Formula	Case	Functional	Remark	Result
H$_{3}$O⁺-mediated Si–N hydrolysis in the SiN_x cluster model SiF$_{3}$-NHSi(NH$_{2}$)$_{3}$ in aqueous acid	associative attack at 1 molar etchant, with 3 more water molecules included explicitly	LC-ωPBE-D3(BJ)/SMD//B3LYP-D4	this method missed its lab check; the change with temperature is unreliable; ωB97M-V's Si-N barriers are far below those from measured etch rates	log₁₀(k$_{TST}$/s⁻¹) per bond (80 °C, [etchant] = 1 M) 8.3; log₁₀(k$_{TST}$/s⁻¹) per bond (160 °C, [etchant] = 1 M) 9.0
aqueous cleavage of the Sn-O bond of Sn(CH3)(OH)2-OSn(OH)2CH3 (a cluster model of a tin-oxo resist) by H2O2 (keeping its O-O bond)	3 added explicit waters, c(etchant) = 1 mol/L, via initial addition of the new group to the metal	r²SCAN-D4/SMD//B3LYP-D4	this method missed its lab check; the change with temperature is unreliable; the metal has fewer neighbors than in many solids, so may react far more easily than its film; the metal may hold too few waters; ωB97M-V's barriers on metals are below measured ones; forms with a further bridge, which can be much lower, were left out	log₁₀(k$_{TST}$/s⁻¹) per bond (80 °C, [etchant] = 1 M) 10.4
aqueous cleavage of the Si-Si bond of SiH(OSiH3)2-SiH3 (a cluster model of silicon's native oxide) by HF with H3O⁺	3 additional explicit water molecules, 1 M preassociated etchant, associative pathway	LC-ωPBE-D3(BJ)/SMD//B3LYP-D4	this method missed its lab check; the change with temperature is unreliable	base-10 logarithm of the per-bond Eyring rate in s⁻¹ at 80 °C and a pre-associated etchant concentration of 1 mol L⁻¹ -8.5
water-phase oxidation of Si-Si in the silicon model cluster SiH(OH)$_{2}$-SiH$_{3}$ by H$_{2}$O$_{2}$ with the F⁻ anion	microsolvated by 3 additional waters, 1 M etchant with its components preassociated, oxidation via a stepwise route	DLPNO-CCSD(T)/CBS//B3LYP-D4 plus ωB97M-V/SMD solvation	this method missed its lab check; the change with temperature is unreliable	base-10 logarithm of the per-bond Eyring rate in s⁻¹ at 80 °C and a pre-associated etchant concentration of 1 mol L⁻¹ 2.7
Si-Ge bond oxidation in SiGe (modeled as a Si(OH)$_{3}$-Ge(GeH$_{3}$)$_{3}$ cluster) by peracetic acid (PAA) in aqueous solution	3 additional explicit water molecules, 1 M etchant, stepwise oxidation	r²SCAN-D4/SMD//B3LYP-D4	this method missed its lab check; the change with temperature is unreliable; ωB97M-V's barriers for Ge and SiGe are far above those from measured etch rates	log₁₀(k$_{TST}$/s⁻¹) per bond (80 °C, [etchant] = 1 M) 2.7
Si(OH)$_{3}$-C$_{2}$H$_{5}$ cluster (modelling a low-k film, as deposited or after a plasma) undergoing H$_{3}$O⁺-assisted hydrolysis of its Si-C bond in water	extra explicit H2O: 3, etchant: 1 mol/L, mechanism: dissociative	PBE0-D3(BJ)/SMD//B3LYP-D4	this method missed its lab check; the change with temperature is unreliable; probably too high, as the hydronium must stay beside the bond	log₁₀(k$_{TST}$/s⁻¹) per bond (80 °C, [etchant] = 1 M) -12.7; log₁₀(k$_{TST}$/s⁻¹) per bond (160 °C, [etchant] = 1 M) -9.7
Si–O bond cleavage of Si(C$_{2}$H$_{5}$)(CH$_{3}$)$_{2}$–OSiH$_{3}$ by HF together with H$_{3}$O⁺ in aqueous solution (cluster model of a silylated oxide or low-k dielectric film)	3 extra explicit H2O, [preassociated etchant] = 1 M, direct route, no adduct	LC-ωPBE-D3(BJ)/SMD//B3LYP-D4	this method missed its lab check; the change with temperature is unreliable	base-10 logarithm of the per-bond Eyring rate in s⁻¹ at 80 °C and a pre-associated etchant concentration of 1 mol L⁻¹ -1.1
the aqueous cleavage of the Si-Si bond of SiH2F-SiH3 (a cluster model of silicon) by acid hydrolysis with H3O⁺	3 further explicit waters, etchant at 1 mol/L, associative path	LC-ωPBE-D3(BJ)/SMD//B3LYP-D4	this method missed its lab check; the change with temperature is unreliable; probably too high, as the hydronium must stay beside the bond	log₁₀(k$_{TST}$/s⁻¹) per bond (80 °C, [etchant] = 1 M) -13.0; log₁₀(k$_{TST}$/s⁻¹) per bond (160 °C, [etchant] = 1 M) -10.1
aqueous wet-etch step in which water breaks the Si-Br bond of the post-halogen-etch silicon model cluster Si(SiH$_{3}$)$_{3}$-Br	with 1 more explicit water, in pure H2O, adduct-forming associative path	ωB97M-V/C-PCM//B3LYP-D4	this method missed its lab check; the change with temperature is unreliable; rough, as its top isn't a saddle	log10 of the Eyring rate constant per bond (s⁻¹) in pure water at 80 °C 2.5; log10 of the Eyring rate constant per bond (s⁻¹) in pure water at 160 °C 3.1
the aqueous oxidation of the Si-Ge bond of SiH3-GeH3 (a cluster model of SiGe) by H2O2 with HCl	3 further explicit waters, etchant at 1 mol/L, its parts already together, one-step oxidation	PBE0-D3(BJ)/SMD//B3LYP-D4	this method missed its lab check; the change with temperature is unreliable; ωB97M-V's barriers for Ge and SiGe are far above those from measured etch rates	base-10 logarithm of the per-bond Eyring rate in s⁻¹ at 80 °C and a pre-associated etchant concentration of 1 mol L⁻¹ -6.6
cleavage by HF with H$_{3}$PO$_{4}$ of the Si–N bond of Si(OSiH$_{3}$)(NH$_{2}$)$_{2}$–NHSiH$_{3}$, a silicon oxynitride cluster, in aqueous medium	3 additional explicit water molecules, 1 M preassociated etchant, associative pathway	LC-ωPBE-D3(BJ)/SMD//B3LYP-D4	this method missed its lab check; the change with temperature is unreliable; probably overstates the barrier, as another protonated group would leave first; another of the molecules may react from a side branch more easily; ωB97M-V's Si-N barriers are far below those from measured etch rates	base-10 logarithm of the per-bond Eyring rate in s⁻¹ at 80 °C and a pre-associated etchant concentration of 1 mol L⁻¹ 0.0; base-10 logarithm of the per-bond Eyring rate in s⁻¹ at 160 °C and a pre-associated etchant concentration of 1 mol L⁻¹ 2.5
the aqueous cleavage of the Ti-N bond of TiF3-NH2 (a cluster model of the oxidised surface of a nitride of Ti) by water	3 further explicit waters, in pure water, hydrolysis	PBE0-D3(BJ)/SMD//B3LYP-D4	this method missed its lab check; the change with temperature is unreliable; the metal has fewer neighbors than in many solids, so may react far more easily than its film; the metal may hold too few waters; ωB97M-V's barriers on metals are below measured ones	log10 of the Eyring rate constant per bond (s⁻¹) in pure water at 80 °C 6.0; log10 of the Eyring rate constant per bond (s⁻¹) in pure water at 160 °C 7.1